Calculated properties

- amorphous multicomponent oxide with In, Ga and Zn cations in a mole ratio of 2:1:2, In atom (bonded to 6 O; 2.77 Å from the defect) at interstitial H (charge +1; as a hydroxyl; nearest metals Zn at 2.4 Å, In at 2.7 Å, In at 2.7 Å, In at 2.8 Å and Zn at 2.9 Å): r2SCAN (remark: not checked against measurements; a learned potential made the glass; without the cell's charged background, about 0.2 eV higher per unit of positive charge; with the core hole its sign may differ) initial-state ΔBE(In 1s) vs. the In mean in the defect-free film -0.47 eV, initial-state ΔBE(In 1s) vs. the same atom without the defect -0.07 eV
- amorphous multicomponent oxide with In, Ga and Zn cations in a mole ratio of 3:2:1, In atom (bonded to 5 O and 1 H; to 5 O without the defect; 1.89 Å from the defect) at interstitial H (charge -1; as H on metal; nearest metals In at 1.9 Å, In at 1.9 Å, Zn at 2.3 Å, In at 2.7 Å and Ga at 3.3 Å): r2SCAN (remark: not checked against measurements; a learned potential made the glass; usually not the lowest form at this charge; without the cell's charged background, about 0.2 eV higher per unit of positive charge; with the core hole its sign may differ) initial-state ΔBE(In 1s) vs. the In mean in the defect-free film -0.01 eV, initial-state ΔBE(In 1s) vs. the same atom without the defect -0.08 eV
- amorphous multicomponent oxide with In, Ga and Zn cations in a mole ratio of 5:1:3, In atom (bonded to 5 O; to 6 O without the defect; 2.17 Å from the defect) at an O vacancy (charge +2; the missing O was bonded to 1 In and 3 Zn; nearest metals Zn at 2.2 Å, In at 2.2 Å, Zn at 2.3 Å, Zn at 2.3 Å and In at 2.8 Å): r2SCAN (remark: not checked against measurements; a learned potential made the glass; without the cell's charged background, about 0.2 eV higher per unit of positive charge; with the core hole its sign may differ) initial-state ΔBE(In 1s) vs. the In mean in the defect-free film 0.35 eV, initial-state ΔBE(In 1s) vs. the same atom without the defect 0.44 eV
- a-In2O3, In atom (bonded to 6 O; 3.85 Å from the defect) at an O vacancy with one H 2.1 Å away (charge -1; as H on metal; the missing O was bonded to 3 In; the metals nearest to the vacant site are In at 1.6 Å, In at 1.8 Å, In at 2.1 Å, In at 3.6 Å and In at 3.8 Å): r2SCAN (remark: not checked against measurements; a learned potential made the glass; it may ionize in a larger cell; metals trap two of the electrons, and in HSE06 such forms are almost never as stable as charge +1; without the cell's charged background, about 0.2 eV higher per unit of positive charge; with the core hole its sign may differ) initial-state ΔBE(In 1s) vs. the In mean in the defect-free film -0.52 eV, initial-state ΔBE(In 1s) vs. the same atom without the defect -0.06 eV